First-principles data

| Crystal | Symmetry | Functional | Remark | Result |
|---|---|---|---|---|
| TiCo3B | Pm-3m | BEEF-vdW | - | arithmetic mean of the Voigt and Reuss shear moduli 105.0 GPa; Hill-averaged Young's modulus 269.9 GPa; C11 438.5 GPa; C12 95.95 GPa; C44 74.78 GPa; Poisson's ratio from the Hill-averaged bulk and shear moduli 0.286 |
| WMoRu5Ir | Amm2 | HSE | doubtful: it includes the strain energy of another functional's geometry | formation energy from the elements -0.18 eV/atom |
| Mg3Hg3Zn2O8 | P4mm | LDA | - | DOS near EF (about ±0.4 eV) 0.081 states/eV per atom |
| monoclinic SnPbS2 | Pm, monoclinic | PBEsol on HSE06 bands + spin-orbit coupling | - | orientation-averaged mobility of holes at 300 K 84.06 cm² V⁻¹ s⁻¹ |
| rhombohedral Hg4Cd3Se2Te5 | R3m, rhombohedral | PET-OMat-S (machine-learned potential) | - | K0 36 GPa |
| tetragonal ordered In0.5Al0.5Sb0.25As0.75 | P-4m2, tetragonal | r²SCAN | without LO-TO splitting | top zone-centre optical mode 354 1/cm |
| Y4AlGaSi4 | C2/m | r2SCAN+D3(BJ) | - | DOS near EF (about ±0.4 eV) 0.437 states/eV per atom; enthalpy of mixing ΔH_mix from the Immm end members Y2AlSi2 and Y2GaSi2 1.785 meV/atom |
| Ba2Nb2O7 | C2/m | GW (G₀W₀@PBEsol) | - | calculated lowest direct band-gap energy E_dir 5.763 eV |